Calculated properties

r²SCAN gives Zr6SiTe2 in P-62m an electrons per atom (filled shells, Te 5p) of 4.2 and a band centre from the Fermi level (filled shells, Te 5p) of -5.32 eV.
r²SCAN+rVV10 gives monoclinic Ba6SbI3Br2 in #12 an electrons per atom (filled shells, I 5p) of 5.7, a band centre from the Fermi level (filled shells, I 5p) of -5.62 eV, an electrons per atom (filled shells, Br 4p) of 5.7 and a band centre from the Fermi level (filled shells, Br 4p) of -6.40 eV.
r²SCAN gives tetragonal SnAl2Pd9 in #123 an electrons per atom (filled shells, Pd 4d) of 9.3, a band centre from the Fermi level (filled shells, Pd 4d) of -2.78 eV, an electrons per atom (filled shells, Al 3p) of 1.9, a band centre from the Fermi level (filled shells, Al 3p) of -3.89 eV, an electrons per atom (filled shells, Sn 5s) of 1.4 and a band centre from the Fermi level (filled shells, Sn 5s) of -7.53 eV.
r²SCAN+rVV10 predicts that monoclinic C26H26F2O2Ti in #5 has an electrons per atom (filled shells, Ti 3d) of 2.2, a band centre from the valence band top (filled shells, Ti 3d) of -2.66 eV, an electrons per atom (filled shells, H 1s) of 0.7, a band centre from the valence band top (filled shells, H 1s) of -5.72 eV, an electrons per atom (filled shells, C 2p) of 2.9 and a band centre from the valence band top (filled shells, C 2p) of -4.72 eV.
r²SCAN+U gives orthorhombic OsPaCo2O8 in #65 an electrons per atom (filled shells, Os 5d) of 4.9, a band centre from the valence band top (filled shells, Os 5d) of -5.89 eV, an electrons per atom (filled shells, O 2p) of 4.8 and a band centre from the valence band top (filled shells, O 2p) of -3.81 eV.
r²SCAN gives hexagonal Ru2Ba5O9Br2 in #194 an electrons per atom (filled shells, Ba 5p) of 5.9, a band centre from the valence band top (filled shells, Ba 5p) of -11.65 eV, an electrons per atom (filled shells, Ru 4d) of 5.6, a band centre from the valence band top (filled shells, Ru 4d) of -4.05 eV, an electrons per atom (filled shells, O 2p) of 5.1 and a band centre from the valence band top (filled shells, O 2p) of -2.65 eV.
r²SCAN gives Cu5Ge2S7 in C2 an electrons per atom (filled shells, Cu 3d) of 9.7, a band centre from the Fermi level (filled shells, Cu 3d) of -2.14 eV, an electrons per atom (filled shells, Ge 4s) of 1.3, a band centre from the Fermi level (filled shells, Ge 4s) of -10.62 eV, an electrons per atom (filled shells, Ge 4p) of 2.2 and an electrons per atom (filled shells, S 3p) of 4.7.
r²SCAN gives Sc6Ni2Ga in Immm an electrons per atom (filled shells, Ga 4p) of 2.9 and a band centre from the Fermi level (filled shells, Ga 4p) of -1.98 eV.